First-principles data

compound; space group; system; theory; result
SrAgAl6; P4/mmm; Zn substituting for Ag, 1 in 4; r2SCAN meta-GGA; substitution energy 0.22 eV
CsLaSTe; R3m; (11-20) surface, 4.5 Å film; optB88-vdW; ionization energy 4.75 eV